{"formula": "W at the Σ5 (310)[001] symmetric tilt grain boundary in bcc Mo", "case": "substituting for Mo, 3.19 solute atoms per nm²", "xc": "r2SCAN + Landauer transport", "remark": "this method missed its lab check on pure metals' clean boundaries; the solute hardly binds there; the solute's site lies off the boundary plane; may not be converged", "specific resistance added to the clean boundary's [fΩ m²]": 0.015, "specific resistance [fΩ m²]": 0.683, "mean electron reflection probability [%]": 45.6, "Landauer conductance per area [×10¹⁵ S/m²]": 0.6677}
{"formula": "Zn at the symmetric Σ11 (113)[1-10] tilt GB in face-centered cubic Cu", "case": "replacing Cu, 3.14 solute atoms per nm²", "xc": "r2SCAN + Landauer transport", "remark": "this method missed its lab check on pure metals' clean boundaries; may not be converged", "specific resistance added to the clean boundary's [fΩ m²]": 0.0131, "specific resistance [fΩ m²]": 0.0781, "mean electron reflection probability [%]": 8.14, "Landauer conductance per area [×10¹⁵ S/m²]": 1.042}
{"formula": "W guest atoms at the symmetric (11-21)[1-100] tilt boundary of hcp Ru", "case": "replacing Ru, 4.77 solute atoms per nm²", "xc": "LAK + Landauer transport", "remark": "the same calculation in r2SCAN missed its lab check on pure metals' clean boundaries; may not be converged", "specific resistance added to the clean boundary's [fΩ m²]": 0.131, "specific resistance [fΩ m²]": 0.529, "mean electron reflection probability [%]": 45.4, "Landauer conductance per area [×10¹⁵ S/m²]": 0.8586}
{"formula": "Ag-substituted Σ5 (310)[001] STGB (Al site) of CsCl-type RuAl", "case": "segregant areal density 1.18 nm^-2", "xc": "r2SCAN + Landauer transport", "remark": "this method missed its lab check on pure metals' clean boundaries; may not be converged", "specific resistance added to the clean boundary's [fΩ m²]": 0.1, "specific resistance [fΩ m²]": 2.49, "mean electron reflection probability [%]": 76.5, "Landauer conductance per area [×10¹⁵ S/m²]": 0.3074}